DFT results

formula; symmetry; case; functional; remark; result
Co3CuAl4; P4/mmm; (110) surface, 4.0 Å film; r2SCAN+rVV10; -; surface energy 2.44 J m⁻²
In2AlN3; R3; neutral vacant Al site (site 1 of 2), calculated in a cell of 24 atoms; r2SCAN; -; "average outward breathing displacement of the defect's nearest neighbours 0.378 angstrom; maximum host-atom displacement Δr_max 0.473 angstrom"
Ba4Rh2AgAuN2; I4/mmm; -; optB88-vdW; -; atomic volume 25.9 Å3/atom
HfCuZn; P31m; -; r2SCAN; -; "lattice parameter a 6.747 angstrom; c 3.563 angstrom"
Zr3AlN; Cmcm; -; HSE06; -; ΔHf -1.09 eV atom⁻¹
B5P3AsSb; R3m; S on the P site (site 3 of 3), 1 out of 12; r2SCAN; -; "lattice parameter a 3.357 angstrom; c 40.96 angstrom; mean dopant-site bond length (CN = 4) 2.082 angstrom; ΔV/V (per-atom volumes) 0.068 %"
Y3CuAl3; P-1; neutral vacant Al site (next to 2 Al), calculated in a cell of 28 atoms; LDA; -; N(E) within ~0.4 eV of EF 0.935 states/eV per atom
ZrTa2WC4 (100) surface; I-4m2; thickness t = 8.9 Å; PBEsol; -; N(E) within ~0.2 eV of EF 0.413 states/eV per atom
ZrTiTa2Sn2Te12; P1; -; HSE06; doubtful: it includes the strain energy of another functional's geometry; enthalpy of mixing ΔH_mix from the Cm end members ZrTaSnTe6 and TiTaSnTe6 2.025 meV per atom
Co6Al5CdSi3; C2/m; close pair; HSE12s; -; N(E) within ~0.4 eV of EF 0.456 states/eV per atom
SnI2O6F2; -; Cl on the O site (site 1 of 3) in a sheet, 1 out of 18; HISS; -; "calculated width of the largest electronic gap close to EF 2.367 eV; calculated E_LUMO − E_HOMO 2.367 eV; total spin moment ms of the cell 1 μB; largest single-site spin moment (m_max) 0.166 μB"
In5SbP2S3; Pmm2; -; HSE06; -; "absorption edge at α = 10 μm⁻¹ 2.859 eV; optical reflectance for 589 nm light 24.73 %; real refractive index (589 nm) 2.968; optical constant k at λ = 589 nm 0.166; real refractive index (193 nm) 1.759; optical constant k at λ = 193 nm 2.029"
PdRuF6; R-3; Fe on the Ru site, 1 out of 4; r2SCAN; -; "lattice parameter a 5.041 angstrom; c 14.21 angstrom; mean dopant-site bond length (CN = 6) 1.927 angstrom; ΔV/V (per-atom volumes) 0.574 %"
SrPtAs; -; (11-20) thin film, thickness t ≈ 11 Å (ordered-cell indices), Ba substitution at the outermost Sr sites; HSE06; -; work function Φ 3.39 eV
gamma-VH2; Fm-3m; W substituting for V, 1 in 16; PET-OMat-S (machine-learned potential); -; energy of substitution 1.46 eV
ZrNb2Te6; C2/m; 2D slab, 2-layer slab; HSE06+D3(BJ); -; work function Φ 4.93 eV
wolframite-type ScTaO4; P2/c; Ag on the Sc site, 25% Ag doping; PBE0; -; "calculated width of the largest electronic gap close to EF 3.007 eV; calculated E_LUMO − E_HOMO 2.392 eV; total spin moment ms of the cell 2 μB; largest single-site spin moment (m_max) 0.890 μB"
Pb2FeTaO6; I4/m; (100) surface, 11.2 Å film; PBEsol; "not the ground state; doubtful: the cells may differ in a second way, such as a distortion that only some of them made, so their differences needn't come from the stated change"; surface energy 0.93 J m⁻²
NaIrS2 (10-10) surface; P-3m1; thickness t = 9.4 Å; HSEsol; -; calculated band gap 0.82 eV
TaTiNb22; C2/m; -; PET-OMat-S (machine-learned potential); -; ΔHf 0.00 eV atom⁻¹
HfPt4S4Se6; C2/m; neutral vacant Se site (site 1 of 3), 30 atoms per supercell, pure elements as reference; PET-OMAD-S+D3(BJ) (machine-learned potential); -; formation enthalpy 2.27 eV
TaMo3Se7Cl; Amm2; dopants close together; r2SCAN+D3(BJ); -; minimum distance between the two chlorine atoms 3.106 angstrom
Mg5Bi (10-10) surface; R32; thickness t = 6.4 Å; HSE03; doubtful; work function Φ 3.43 eV
LaYO3; C2/m; -; LDA; -; orientationally averaged effective hole mass (harmonic average) 1.917 m₀